Computed values

Calculations on the (001) face of tetragonal γ-LiAlO2 (7.8 Å thick) with revPBE+D3(BJ) (remark: doubtful: it includes the strain energy of another functional's geometry) yield a surface energy of 2.23 J/m². With optB88-vdW, we obtain for a neutral selenium-on-palladium antisite defect in orthorhombic PdSe2 (supercell of 24 atoms, under selenium-rich conditions) (remark: doubtful: it includes the strain energy of another functional's geometry) a formation energy E_f of 1.17 eV. With HSEsol, we obtain for indium substituting for tin in alpha-SnS [No. 62] (doped with 6.25% indium) (remark: doubtful) a total spin moment ms of the cell of 0.500 μ_B and a maximum atom-resolved spin moment of 0.151 μ_B. With PET-OMAD-S (machine-learned potential), we obtain for HfMoSi [No. 62] a heat of formation of -0.75 eV atom⁻¹. Calculations on the (100) face of rutile (TiO2) (11.5 Å thick) with HSEsol yield an electron affinity χ of 5.13 eV. Measurements on TiO2 (rutile, P42/mnm) find an electron affinity of 4 eV (single crystal, derived from Au barrier height, assuming effective mass 9 m0, Au Schottky barrier). With HSE06@PBE, we obtain for the (10-10) face of wurtzite GaP [No. 186] (10.1 Å thick) an IP of 5.69 eV. As measured, GaP (F-43m) has an ionisation energy of 6.01 eV. Calculations on the (111) face of L12 Fe3Ni [No. 221] (4.1 Å thick) with DFT (PBEsol) yield a magnetic moment per atom of 2.24 Bohr magnetons per atom. With MACE-MPA-0 (machine-learned potential), we obtain for YLu3O3S3 [No. 6] a modulus of rigidity (Hill average) of 29.23 GPa, a VRH-averaged elastic modulus E of 75.91 GPa, a highest Γ-point phonon frequency of the simulation cell of 532.3 cm-1, a ΔE_mix vs. Pm Y4O3S3 and Pm Lu4O3S3 of 6.292 meV/atom, a Poisson's ratio (Hill) of 0.298 and a polycrystalline longitudinal elastic wave velocity vl of 3.919 km/s.